Task: estimate the r²SCAN result for HfTi₂Zn₃ (space group P3̄m1).
Answer: bulk modulus 124 GPa

Task: estimate the r²SCAN+rVV10 result for TiTeO₃F₂ (space group P2₁/m).
Answer: electrons per atom (filled shells, O 2p) 4.9, band centre from the valence band top (filled shells, O 2p) -2.29 eV, electrons per atom (filled shells, F 2p) 5.6 and band centre from the valence band top (filled shells, F 2p) -3.28 eV

Q: What does r²SCAN give for Mn5Ga6 (space group C2/m)?
A: The log moment slope with log volume is 0.89 and the hydrostatic bulk modulus is 81.5 GPa.

Task: estimate the r²SCAN shifted to the HSE06 gap + spin-orbit coupling result for LaBiSe₃ (space group Pnma).
Answer: refractive index at long wavelengths 3.63, electronic permittivity 13.2, refractive index at 589 nm 4.40, birefringence at long wavelengths 0.061, birefringence at 589 nm 0.590 and onset of direct absorption at 1 per μm 1.32 eV